Simulation summary

## Pm-3m MgAg(100) on I-42m NiSi3P4(100)
r2SCAN+rVV10 results
shortest interatomic distance across the interface: 2.45 Å
interface dipole potential: -1.51 eV

## TaS<sub>2</sub>(0001) (P6<sub>3</sub>/mmc) contact to MgPSe<sub>3</sub>(0001) (R-3)
r2SCAN+rVV10 with HSE06 band edges results
remark: this method failed a lab check: a barrier's change between two metals on one substrate
φ<sub>Bn</sub>: 2.25 eV
φ<sub>Bp</sub>: 0.751 eV

## P63/mmc Zr(0001) on I4/mcm KN3(101), fit 2
r2SCAN+rVV10 with HSE06 band edges results
remark: this method failed a lab check: a barrier's change between two metals on one substrate
φ<sub>Bn</sub>: 1.22 eV
φ<sub>Bp</sub>: 4.30 eV

## SiC(110) (F-43m) covered by BaZnOS(110) (Cmcm)
r2SCAN+rVV10 with HSE06 band edges results
valence-band offset (BaZnOS minus SiC): -0.0445 eV
conduction-band offset (BaZnOS minus SiC): 1.11 eV

## SrO(100) (Fm-3m) covered by SiC(110) (F-43m), coincidence cell 2
r2SCAN+rVV10 with HSE06 band edges results
valence-band offset (SiC minus SrO): 1.28 eV
conduction-band offset (SiC minus SrO): -1.28 eV

## Sc on SiGe(110)
DFT (r2SCAN) results
interface energy: -2.76 J/m²

## LiGa(110) (Fd-3m)/Cu(110) (Fm-3m) stack, coincidence cell 2
r2SCAN+rVV10 results
ideal work of separation: 2.61 J/m²
shortest interatomic distance across the interface: 2.48 Å
ΔΦ (LiGa relative to Cu): -0.466 eV

## In0.6875Ga0.3125As0.5P0.5/InP on InP(110)
HSE06 with spin–orbit coupling results
conduction-band offset (InP minus In<sub>0.6875</sub>Ga<sub>0.3125</sub>As<sub>0.5</sub>P<sub>0.5</sub>): 0.178 eV
valence-band offset (In<sub>0.6875</sub>Ga<sub>0.3125</sub>As<sub>0.5</sub>P<sub>0.5</sub> minus InP): 0.279 eV
computed band gap E<sub>g</sub> of In<sub>0.6875</sub>Ga<sub>0.3125</sub>As<sub>0.5</sub>P<sub>0.5</sub>: 0.928 eV
computed band gap E<sub>g</sub> of InP: 1.38 eV

## Mg<sub>3</sub>ZnTe<sub>4</sub> (P-43m, no. 215)
G0W0 from r2SCAN (with r2SCAN's spin-orbit coupling added) results
computed smallest direct gap from G0W0 with spin-orbit coupling: 3.18 eV
computed energy of the minimum direct gap above E<sub>g</sub> in G₀W₀ with SO coupling: 0.00 eV

## Fe<sub>3</sub>C(010) (Pnma)/LaZn(111) (Pm-3m) stack
r2SCAN+rVV10 results
ideal work of separation: 3.17 J/m²
shortest interatomic distance across the interface: 2.50 Å
ΔΦ (Fe<sub>3</sub>C relative to LaZn): 0.889 eV

## MoTe<sub>2</sub>(0001) (P6<sub>3</sub>/mmc) covered by KAgO(110) (I4/mmm)
r2SCAN+rVV10 with HSE06 band edges results
valence-band offset (KAgO minus MoTe<sub>2</sub>): 0.159 eV
conduction-band offset (KAgO minus MoTe<sub>2</sub>): 1.91 eV

## Si<sub>0.7</sub>Sc<sub>0.3</sub>O<sub>1.85</sub>–GaN interface
DFT (r2SCAN) results
remark: a learned potential made the glass
dielectric layer mass density: 2.53 g/cm3
ion-clamped dielectric constant of the insulator: 2.53